According to ωB97M-V/C-PCM//B3LYP-D4, the aqueous-phase Ge–Ge cleavage reaction of Ge(GeH3)(OH)2-GeH3 (a cluster model for Ge) with HF (4 further explicit waters, etchant at 1 mol/L, associative path) (remark: this method missed its lab check; ωB97M-V's barriers for Ge and SiGe are far above those from measured etch rates) has an activation free energy at 25 °C (largest rise from the reactants or any earlier minimum) of 139.3 kJ mol⁻¹ and a base-10 logarithm of the per-bond Eyring rate in s⁻¹ at 25 °C and an etchant concentration of 1 mol L⁻¹ of -11.6. At the LC-ωPBE-D3(BJ)/SMD//B3LYP-D4 level, the aqueous cleavage of the Si-O bond of Si(OH)3-OGe(OH)3 (a cluster model of SiGe's oxide) by H3PO4 with H3O⁺ (3 further explicit waters, etchant at 1 mol/L, its parts already together, associative path) (remark: this method missed its lab check) shows an activation free energy at 25 °C (largest rise from the reactants or any earlier minimum) of 57.0 kJ mol⁻¹ and a log10(k_Eyring/s⁻¹) per bond at 25 °C with 1 mol/L pre-associated etchant of 2.8. According to ωB97M-V/SMD//B3LYP-D4, the aqueous oxidation of the Si-Si bond of SiH(OSiH3)(SiH3)-SiH3 (a cluster model of silicon's native oxide) by ClO⁻ (3 further explicit waters, etchant at 1 mol/L, an alternative to the lowest path found, multistep oxidation) (remark: this method missed its lab check; only the oxidant's O transfer was searched, and its Cl transfer may be much faster) has an activation free energy at 25 °C (largest rise from the reactants or any earlier minimum) of 45.6 kJ mol⁻¹. At the r2SCAN-D4/SMD//B3LYP-D4 level, the aqueous cleavage of the Nb-O bond of NbO(OH)2-ONbO(OH)2 (a cluster model of Nb2O5) by H2O2 (keeping its O-O bond) (3 further explicit waters, etchant at 1 mol/L, an alternative to the lowest path found, a path on which the metal first binds the new group) (remark: this method missed its lab check; the metal has fewer neighbors than in many solids, so may react far more easily than its film; the metal may hold too few waters; ωB97M-V's barriers on metals are below measured ones; forms with a further bridge, which can be much lower, were left out) shows an activation free energy at 25 °C (largest rise from the reactants or any earlier minimum) of 51.2 kJ mol⁻¹. According to r2SCAN-D4/SMD//B3LYP-D4, the Si-N bond-breaking reaction in wet etching of silicon nitride by aqueous F⁻ (cluster model SiF3-N(SiH3)2) (4 further explicit waters, etchant at 1 mol/L, associative path) (remark: this method missed its lab check; ωB97M-V's Si-N barriers are far below those from measured etch rates) has an activation free energy at 25 °C (largest rise from the reactants or any earlier minimum) of 39.0 kJ mol⁻¹ and a base-10 logarithm of the per-bond Eyring rate in s⁻¹ at 25 °C and an etchant concentration of 1 mol L⁻¹ of 6.0. According to LC-ωPBE-D3(BJ)/SMD//B3LYP-D4, the cleavage of the Zr–O bond by aqueous F⁻ in the Zr(OH)3-OZr(OH)3 cluster model of ZrO2 (3 further explicit waters, etchant at 1 mol/L, a path on which the metal first binds the new group) (remark: this method missed its lab check; the metal has fewer neighbors than in many solids, so may react far more easily than its film; the metal may hold too few waters; ωB97M-V's barriers on metals are below measured ones; forms with a further bridge, which can be much lower, were left out) has an activation free energy at 25 °C (largest rise from the reactants or any earlier minimum) of 53.2 kJ mol⁻¹ and a base-10 logarithm of the per-bond Eyring rate in s⁻¹ at 25 °C and an etchant concentration of 1 mol L⁻¹ of 3.5. According to LC-ωPBE-D3(BJ)/SMD//B3LYP-D4, neutral Si–O bond hydrolysis in Si(OH)2F–OSiH3 (SiO2 cluster model) in water (4 further explicit waters, in pure water, associative path) (remark: this method missed its lab check) has an activation free energy at 25 °C (largest rise from the reactants or any earlier minimum) of 56.5 kJ mol⁻¹ and a log10 k (Eyring, per bond, k in s⁻¹, 25 °C, pure water) of 2.9. According to LC-ωPBE-D3(BJ)/SMD//B3LYP-D4, the aqueous cleavage of the Si-O bond of Si(OH)3-OH by water (no further explicit waters, etchant at 1 mol/L, associative path) (remark: this method missed its lab check) has an activation free energy at 25 °C (largest rise from the reactants or any earlier minimum) of 138.9 kJ mol⁻¹ and a log10 k (Eyring, per bond, k in s⁻¹, 25 °C, pure water) of -11.5. According to ωB97M-V/SMD//B3LYP-D4, the aqueous cleavage of the B-F bond of [BF3-F]⁻ by water (helped by HF) (3 further explicit waters, etchant at 1 mol/L, direct path with no adduct) (remark: this method missed its lab check) has an activation free energy at 25 °C (largest rise from the reactants or any earlier minimum) of 139.0 kJ mol⁻¹, a base-10 logarithm of the per-bond Eyring rate in s⁻¹ at 25 °C and an etchant concentration of 1 mol L⁻¹ of -11.6 and a log k2 (Eyring, per bond, k2 in M⁻¹ s⁻¹, 25 °C, infinite dilution) of -11.6. According to PBE0-D3(BJ)/SMD//B3LYP-D4, the aqueous cleavage of the Ge-H bond of Ge(GeH3)3-H (a cluster model of germanium) by HF with H3O⁺ (3 further explicit waters, etchant at 1 mol/L, its parts already together, direct path with no adduct) (remark: this method missed its lab check; ωB97M-V's barriers for Ge and SiGe are far above those from measured etch rates) has an activation free energy at 25 °C (largest rise from the reactants or any earlier minimum) of 131.7 kJ mol⁻¹ and a log10(k_Eyring/s⁻¹) per bond at 25 °C with 1 mol/L pre-associated etchant of -10.3. According to r2SCAN-D4/SMD//B3LYP-D4, the aqueous cleavage of the Ta-O bond of TaO(OH)2-OTaO(OH)2 (a cluster model of Ta2O5) by H3PO4 (4 further explicit waters, etchant at 1 mol/L, a path on which the metal first binds the new group) (remark: this method missed its lab check; the metal has fewer neighbors than in many solids, so may react far more easily than its film; the metal may hold too few waters; ωB97M-V's barriers on metals are below measured ones; forms with a further bridge, which can be much lower, were left out) has an activation free energy at 25 °C (largest rise from the reactants or any earlier minimum) of 61.9 kJ mol⁻¹ and a base-10 logarithm of the per-bond Eyring rate in s⁻¹ at 25 °C and an etchant concentration of 1 mol L⁻¹ of 1.9. According to ωB97M-V/SMD//B3LYP-D4, acid-mediated (H3O⁺) hydrolytic rupture of the Ge–O bond in the oxidized-SiGe model compound GeF3-OSiH3 in water (3 further explicit waters, etchant at 1 mol/L, associative path) (remark: this method missed its lab check) has an activation free energy at 25 °C (largest rise from the reactants or any earlier minimum) of 48.6 kJ mol⁻¹, a base-10 logarithm of the per-bond Eyring rate in s⁻¹ at 25 °C and an etchant concentration of 1 mol L⁻¹ of 4.3 and a log k2 (Eyring, per bond, k2 in M⁻¹ s⁻¹, 25 °C, infinite dilution) of 5.4. According to PBE0-D3(BJ)/SMD//B3LYP-D4, the aqueous Al(OH)2(H2O)-NHAl(OH)2(H2O) + HCl reaction (Al–N cleavage, AlN cluster model) (3 further explicit waters, etchant at 1 mol/L, its parts already together, an alternative to the lowest path found, a path on which the metal first binds the new group) (remark: this method missed its lab check; the metal has fewer neighbors than in many solids, so may react far more easily than its film; the metal may hold too few waters; ωB97M-V's barriers on metals are below measured ones; forms with a further bridge, which can be much lower, were left out) has an activation free energy at 25 °C (largest rise from the reactants or any earlier minimum) of 54.6 kJ mol⁻¹. According to LC-ωPBE-D3(BJ)/SMD//B3LYP-D4, the aqueous Al(OH)2(H2O)-NH2 + HBr reaction (Al–N cleavage, AlN cluster model) (3 further explicit waters, etchant at 1 mol/L, its parts already together, an alternative to the lowest path found, direct path with no adduct) (remark: this method missed its lab check; the metal has fewer neighbors than in many solids, so may react far more easily than its film; the metal may hold too few waters; ωB97M-V's barriers on metals are below measured ones) has an activation free energy at 25 °C (largest rise from the reactants or any earlier minimum) of 55.5 kJ mol⁻¹. At the r2SCAN-D4/SMD//B3LYP-D4 level, the Sn-O bond-breaking step in wet etching of a tin-oxo resist by aqueous HF (cluster model Sn(OH)3-OSn(OH)2CH3) (3 further explicit waters, etchant at 1 mol/L, an alternative to the lowest path found, a path on which the metal first binds the new group) (remark: this method missed its lab check; the metal has fewer neighbors than in many solids, so may react far more easily than its film; the metal may hold too few waters; ωB97M-V's barriers on metals are below measured ones; forms with a further bridge, which can be much lower, were left out) shows an activation free energy at 25 °C (largest rise from the reactants or any earlier minimum) of 38.1 kJ mol⁻¹. According to ωB97M-V/SMD//B3LYP-D4, the aqueous cleavage of the Ti-O bond of TiF3-OTi(OH)3 (a cluster model of TiO2) by HF2⁻ (3 further explicit waters, etchant at 1 mol/L, a second alternative to the lowest path found, a path on which the metal first binds the new group) (remark: this method missed its lab check; the metal has fewer neighbors than in many solids, so may react far more easily than its film; the metal may hold too few waters; ωB97M-V's barriers on metals are below measured ones; forms with a further bridge, which can be much lower, were left out) has an activation free energy at 25 °C (largest rise from the reactants or any earlier minimum) of 75.5 kJ mol⁻¹.